DFT results

Within r2SCAN meta-GGA, Zr$_{2}$Pt$_{2}$Au (No. 127) is found to have a volume of 19 Å³/atom.
Within r2SCAN meta-GGA, KVO2(HPO4) (Pbca) is found to have an energy above hull of 0.0 meV/atom, a cohesive energy of 5.13 eV/atom and a density of 2.78 g/cm³.
CoAs$_{2}$Te$_{2}$O$_{10}$ (No. 2) was studied in r2SCAN+U, where its volume equals 11 Å³/atom.
Within r2SCAN+rVV10, Ca$_{3}$GaSb$_{3}$ (No. 64) is found to have a mean Bader charge (Ca) of 1.43 e, a mean Bader charge (Ga) of 0.07 e and a mean Bader charge (Sb) of -1.45 e.